Calculated properties

At the HSE06 level, the (001) surface of PdIn (space group P213) (7.8 Å film) (remark: doubtful: it includes the strain energy of another functional's geometry) shows a surface energy of 0.95 J/m². At the PET-MAD-S 1.6 (machine-learned potential) level, the (100) surface plane of AgCuZn2 (space group I-4m2, tetragonal) (film thickness 3.7 Å) shows a surface energy of 1.18 J/m². According to PET-OMAD-S (machine-learned potential), the (110) surface plane of ZrCuGa (space group F-43m, cubic) (film thickness 8.4 Å) has a surface energy of 1.91 J/m². At the HISS level, the (100) surface plane of Nb4VGa3 (space group I4/mcm, tetragonal) (film thickness 10.1 Å) (remark: doubtful: it includes the strain energy of another functional's geometry) shows a surface energy of 2.94 J/m². At the PBEsol level, the (0001) surface of Mg2Ga (space group P63/mmc) (7.2 Å film) shows a surface energy of 0.66 J/m². At the r²SCAN level, the (11-20) surface plane of RbGdO2 (space group R-3m, rhombohedral) (film thickness 5.3 Å) shows a surface energy of 1.15 J/m². According to r²SCAN, the (10-10) surface plane of HfPdSi (space group P-62m, hexagonal) (film thickness 7.6 Å) has a surface energy of 2.05 J/m². According to r²SCAN, the (001) surface of monoclinic wolframite-type CuWO4 (space group P2/c) (7.5 Å film) (remark: not the ground state) has a surface energy of 0.97 J/m². According to r²SCAN, the (010) surface plane of Y4Co4Ga (space group C2/m, monoclinic) (film thickness 8.0 Å) has a surface energy of 1.39 J/m². According to HSE06, the (101) surface plane of CaSc4Zn5 (space group P4/mmm, tetragonal) (film thickness 9.9 Å) (remark: doubtful: it includes the strain energy of another functional's geometry) has a surface energy of 1.40 J/m². According to r²SCAN, the (010) surface of Ag2SnSe2Te (space group Cmc21) (3.8 Å film) has a surface energy of 0.24 J/m². According to LDA, the (100) surface plane of CoNi2Si6 (space group C2/m, monoclinic) (film thickness 7.6 Å) (remark: doubtful: it includes the strain energy of another functional's geometry) has a surface energy of 1.75 J/m². According to HSEsol, the (101) surface plane of WGe2 (tungsten digermanide) (space group I4/mmm, tetragonal) (film thickness 15.3 Å) (remark: doubtful: it includes the strain energy of another functional's geometry) has a surface energy of 1.92 J/m². At the HSE06 level, the (100) surface plane of V4Pd (space group Fmmm, orthorhombic) (film thickness 7.7 Å) (remark: doubtful: it includes the strain energy of another functional's geometry) shows a surface energy of 2.48 J/m². At the r²SCAN level, the (100) surface of TaNbWMo3 (space group P21/m) (13.5 Å film) shows a surface energy of 3.00 J/m². According to r²SCAN+SOC, the (100) surface of CaCuPtGe2 (space group I-4m2) (6.3 Å film) (remark: doubtful: it includes the strain energy of another functional's geometry) has a surface energy of 1.08 J/m². According to PBEsol, the (110) surface plane of Sr3Ca4Zn (space group P4/mmm, tetragonal) (film thickness 8.2 Å) has a surface energy of 0.47 J/m². At the r²SCAN level, the (10-11) surface plane of Na4BaAs2 (space group R-3m, rhombohedral) (film thickness 12.8 Å) shows a surface energy of 0.44 J/m². At the MS-PBEl level, the (001) surface plane of V (vanadium metal) (space group Pm-3n, cubic) (film thickness 4.1 Å) (remark: doubtful: it includes the strain energy of another functional's geometry) shows a surface energy of 2.88 J/m². In experiments on V (bcc, Im-3m), the mean surface energy is 2.5 J/m². At the optB88-vdW level, the (110) surface plane of Ba3O2 (space group I41md, tetragonal) (film thickness 5.5 Å) (remark: doubtful: it includes the strain energy of another functional's geometry) shows a surface energy of 0.61 J/m². At the r²SCAN level, the (001) surface plane of Sr2SiO4 (distrontium silicate) (space group Fddd, orthorhombic) (film thickness 9.7 Å) shows a surface energy of 0.81 J/m². According to MACE-MPA-0 (machine-learned potential), the (010) surface plane of Zr2ZnAl (space group Amm2, orthorhombic) (film thickness 6.7 Å) has a surface energy of 1.59 J/m². According to PET-MAD-S 1.6 (machine-learned potential), the (11-20) surface plane of Cs4BeP2 (space group R-3m, rhombohedral) (film thickness 6.0 Å) has a surface energy of 0.19 J/m². At the SCAN+rVV10 level, the (10-10) surface plane of Ca3IrIn3Ge2 (space group P-62m, hexagonal) (film thickness 19.0 Å) (remark: doubtful: it includes the strain energy of another functional's geometry) shows a surface energy of 1.07 J/m². At the SOGGA level, the (001) surface plane of BiAlO3 (space group Pcca, orthorhombic) (film thickness 19.6 Å) (remark: doubtful: it includes the strain energy of another functional's geometry) shows a surface energy of 1.58 J/m². According to PBEsol, the (110) surface plane of Heusler NbNi2Sn (film thickness 8.7 Å) has a surface energy of 1.51 J/m². At the HSE06 level, the (10-10) surface of VMoSi (space group P-62m) (11.5 Å film) (remark: doubtful: it includes the strain energy of another functional's geometry) shows a surface energy of 2.66 J/m². According to LDA, the (110) surface plane of WRh (space group P4/mmm, tetragonal) (film thickness 9.7 Å) (remark: doubtful: it includes the strain energy of another functional's geometry) has a surface energy of 3.58 J/m². At the PET-OMat-S (machine-learned potential) level, the (100) surface plane of EuCuOSe (space group P4/nmm, tetragonal) (film thickness 7.8 Å) shows a surface energy of 0.58 J/m². According to TM, the (100) surface plane of HfRuNiSi2 (space group I-4m2, tetragonal) (film thickness 7.6 Å) (remark: doubtful: it includes the strain energy of another functional's geometry) has a surface energy of 2.80 J/m². According to HISS, the (110) surface plane of Mg3RhCu2 (space group P4/mmm, tetragonal) (film thickness 11.1 Å) (remark: doubtful: it includes the strain energy of another functional's geometry) has a surface energy of 1.30 J/m². At the r²SCAN+D3(BJ)-ATM level, the (100) surface of VSnO4 (space group I41md) (9.8 Å film) shows a surface energy of 0.89 J/m².